Simulation summary

cubic perovskite CsGeBr₃
functional: r²SCAN
atomic volume: 33.9 Å3/atom